When Ga5Sb4P in I-4 (temperature: 900, bands: hse06, carriers: electrons, doping: 19) is calculated with perturbation theory (r²SCAN), the clamped-ion permittivity ε_∞ used for AMSET transport calculations is 14.2.
We ran perturbation theory (r²SCAN) on Ba3CaCe3ThAs8 in R-3m (temperature: 600, bands: hse06, carriers: holes, doping: 19) and found that its clamped-ion permittivity ε_∞ used for AMSET transport calculations is 13.7.
When Y3GaTe6 in Cmc21 (temperature: 900, bands: hse06, carriers: holes, doping: 19) is calculated with perturbation theory (r²SCAN), the clamped-ion permittivity ε_∞ used for AMSET transport calculations is 9.0.
When Au3InO6 in C2/m is calculated with perturbation theory (r²SCAN), the clamped-ion permittivity ε_∞ used for AMSET transport calculations is 6.6.
When Cu6HfTaTe7I in R3m (temperature: 300, bands: hse06, carriers: electrons, doping: 19) is calculated with perturbation theory (r²SCAN), the clamped-ion permittivity ε_∞ used for AMSET transport calculations is 8.2.
When Ga2Te5 in Cmc21 (temperature: 600, bands: hse06, carriers: holes, doping: 19) is calculated with perturbation theory (r²SCAN), the clamped-ion permittivity ε_∞ used for AMSET transport calculations is 13.0.
When La2MoO6 in I41/acd is calculated with perturbation theory (r²SCAN), the clamped-ion permittivity ε_∞ used for AMSET transport calculations is 4.2.
We ran perturbation theory (r²SCAN) on CsYHf2Te6 in Cmc21 (temperature: 900, bands: hse06, carriers: holes, doping: 19) and found that its clamped-ion permittivity ε_∞ used for AMSET transport calculations is 7.5.